Simulation summary

Cu$_2$Ag [Cm], neutral Ag vacancy defect (site 1 of 3), 36-atom host supercell | DFT-LDA | mean density of states in a window of roughly ±0.4 eV centred on E$_F$: 0.294 states/eV per atom
GaPdNb$_6$ [Pm$\bar{3}$], substitutional Si on the Ga site, sublattice concentration 1/4 | r²SCAN+rVV10 | mean density of states in a window of roughly ±0.4 eV centred on E$_F$: 1.151 states/eV per atom
Ni3AuC [Pm-3m], B substituting for C, 1 in 7 | DFT (r2SCAN) | mean density of states in a window of roughly ±0.4 eV centred on E$_F$: 0.809 states/eV per atom | spin polarization near the Fermi level: -11.39 % | net spin magnetic moment per cell: 5.094 μB | largest on-site spin moment: 0.237 μB
Sr8PtBi5 [I-4], neutral Pt interstitial, 28-atom cell | DFT (PBEsol) | mean density of states in a window of roughly ±0.4 eV centred on E$_F$: 0.301 states/eV per atom